Computed values

Task: estimate the r2SCAN+rVV10 result for RbCaRuCl₆ (P312, No. 149).
Answer: E_f -1.8 eV per atom

Task: estimate the r2SCAN result for LaFe₂Ga (Pmma, No. 51).
Answer: product of resistivity and electron mean free path along the least favourable axis 23.8 ×10⁻¹⁶ Ω m² and spin polarisation of the current 59 %

Task: estimate the r2SCAN result for Na2AgPdF6 (P1).
Answer: per-atom electron population of the occupied Ag(4d) states 9.8, occupied Ag 4d band centre relative to the VBM -1.80 eV, per-atom electron population of the occupied Pd(4d) states 8.0, occupied Pd 4d band centre relative to the VBM -3.48 eV, per-atom electron population of the occupied F(2p) states 5.7 and occupied F 2p band centre relative to the VBM -4.56 eV

Q: What does r2SCAN give for KInSi₂O₆ (C2/c, No. 15)?
A: The energy offset between the first and second valence bands is 0.00 eV.

Task: estimate the r2SCAN shifted to the HSE06 gap result for CoMo₂S₄ (C2/c, No. 15).
Answer: n∞ 4.20, high-frequency dielectric constant 17.7, index of refraction n for 589 nm light 4.13, long-wavelength birefringence 0.935, birefringence (λ = 589 nm) 2.120 and photon energy at which the direct absorption coefficient reaches 1 μm⁻¹ 1.02 eV

Q: What does r2SCAN give for Zr₃Ni₆Zn₂ (Im-3m, No. 229)?
A: The N(EF) is 0.57 per eV per atom.

Task: estimate the r2SCAN result for K₃ReClF₆ (P4/mbm, No. 127).
Answer: Cl quadrupolar coupling constant CQ (absolute value) 1.81 MHz and highest Cl NQR frequency 0.903 MHz

Task: estimate the r2SCAN result for IrPd3B2 (C2/m).
Answer: ε″ (interband, 3 eV) 12 and ε″ (interband, 5 eV) 7.7

Q: What does r2SCAN give for Ba₂Ir₃PdSb₄ (P-4m2, No. 115)?
A: The lightness (L*) is 70, the CIE 1976 a* coordinate is 1, the b* coordinate in CIELAB colour space is 6 and the metric chroma C*ab is 6.

Q: What does r2SCAN give for LaMgIn₄O₈ (R3m, No. 160)?
A: The unscreened intraband plasma energy is 2.47 eV, the lowest plasmon energy ħω_pl is 0.99 eV, the threshold photon energy ħω_ib for interband absorption is 1.12 eV, the above-plasmon transparency window width is 0.13 eV, the absorptance averaged over the solar spectrum in the opaque limit is 80 % and the T_vis of a 10 nm film is 92 %.

Task: estimate the r2SCAN+rVV10 result for GeNb₃Te₆ (Pnma, No. 62).
Answer: magnetization M 0.0 Bohr magnetons per atom

Task: estimate the r2SCAN result for Ba₃Y₂WO₉ (P-3m1, No. 164).
Answer: Vzz at the Y nucleus -0.25 ×10²¹ V/m², η of the EFG at Y 0.00, Vzz at the W nucleus 2.78 ×10²¹ V/m² and η of the EFG at W 0.00